Simulation summary

Task: estimate the DFT-LDA result for CdZn4Se3Te2 (Cm, No. 8) ((001) plane strained biaxially by +1.6%).
Answer: theoretical smallest direct gap 0.498 eV

Task: estimate the MACE-MPA-0+D3(BJ) (machine-learned potential) result for Mg4Zn3O7 (R-3m, No. 166) ((0001) plane strained biaxially by -2%).
Answer: volume 9.3 Å³ per atom

Q: What does rev-vdW-DF2 give for GaBN2 (C2/m, No. 12)?
A: The volume is 11.4 Å³ per atom.

Task: estimate the PET-OMat-S (machine-learned potential) result for La3RuAl (Fmmm).
Answer: volume 27.3 Å³ per atom